DFT results

formula; symmetry; case; method; result
NaNbO2; P63/mmc, No. 194; -; r²SCAN+rVV10; "density 5.70 g/cm³; energy above competing phases -103 meV/atom; cohesive energy 5.91 eV/atom"
Bi2NiO4; P4/ncc; temperature: 600, bands: hse06, carriers: holes, doping: 19; perturbation theory (r²SCAN+U); electronic permittivity, as AMSET was given it 6.2
Be2GeO4; Pnnm, No. 58; -; r2SCAN meta-GGA; bulk modulus 225 GPa
CsSc(SeO3)2; Pnma, No. 62; -; r²SCAN+rVV10; "density 4.28 g/cm³; energy above competing phases -50 meV/atom; cohesive energy 4.69 eV/atom"